Simulation summary

We ran r2SCAN on C3Ta2Ti4Zn3 in C2/c and found that its states at the Fermi level is 0.42 per eV per atom.

When CdNa2OTe in P4/mmm is calculated with r2SCAN, the energy above hull is 39 meV/atom, the cohesive energy is 2.81 eV/atom, the density is 5.19 g/cm³ and the formation energy with spin-orbit coupling is -1.137 eV/atom.

When As2K4O16U3 in P2_1/c is calculated with r2SCAN, the distance to the next valence band is 0.00 eV.

When IrPd2Pt9 in P4/mmm is calculated with r2SCAN, the mean Bader basin volume (Ir) is 14.8 Å³, the mean Bader basin volume (Pd) is 13.5 Å³ and the mean Bader basin volume (Pt) is 15.5 Å³.

When BiGdI2O2 in P4mm is calculated with r²SCAN+rVV10, the electron mass (in the ab plane) is 0.22 m_e and the electron mass (along c) is 0.59 m_e.

We ran r2SCAN on Mg2RuSi in P63/mmc and found that its colour CIELAB (L*) is 75, its colour CIELAB (a*) is 3, its colour CIELAB (b*) is 3 and its colour CIELAB (C*) is 4.

We ran r2SCAN on La3Rh8Sr in R3m and found that its interband ε2 (0.5 eV) is 49, its interband ε2 (0.75 eV) is 57, its interband ε2 (1 eV) is 58, its interband ε2 (1.25 eV) is 45, its interband ε2 (1.5 eV) is 43 and its interband ε2 (2 eV) is 21.

We ran r2SCAN on Ge2VZr2 in P4/mbm and found that its mean Bader charge (Zr) is 1.35 e, its mean Bader charge (V) is 0.47 e and its mean Bader charge (Ge) is -1.58 e.

When Al2BaSi2 in I4/mmm is calculated with r2SCAN, the shear modulus is 24.6 GPa, the Young's modulus is 63.2 GPa, the Poisson ratio is 0.29, the density is 3.57 g/cm³, the hydrostatic bulk modulus is 44.7 GPa and the universal anisotropy index is 1.8.

We ran r2SCAN on Ba2IrO6Zn in Fm-3m and found that its sizes of spin moments (with spin-orbit coupling, Ir) is 1.05 μB and its sizes of spin moments (with spin-orbit coupling, O) is 0.17 μB.

When IrPdRhTa in Pmmm is calculated with r2SCAN, the plasma frequency is 4.67 eV, the rms Fermi velocity is 4.06 ×10⁵ m/s, the resistivity times mean free path is 10.6 ×10⁻¹⁶ Ω m², the lowest plasma frequency is 4.39 eV, the highest plasma frequency is 4.89 eV and the resistivity times mean free path along best axis is 9.10 ×10⁻¹⁶ Ω m².

When O6PaTaTl2 in Fm-3m is calculated with r2SCAN, the highest NQR line (O) is 0.161 MHz.